4H-Au in P6$_{3}$/mmc, no. 194 by EAM (force field) → shear modulus (VRH average) 27.98 GPa, polycrystalline Young's modulus (Hill) 79.49 GPa, elastic stiffness constant C$_{11}$ 210.0 GPa, elastic stiffness constant C$_{12}$ 155.7 GPa, elastic stiffness constant C$_{13}$ 135.4 GPa, elastic stiffness constant C$_{33}$ 223.9 GPa; vs expt.: Au (Fm-3m): Young's modulus 78 GPa (293 K); Au (phase not stated): shear modulus 27.4 GPa (78 K, wire, torsional oscillation)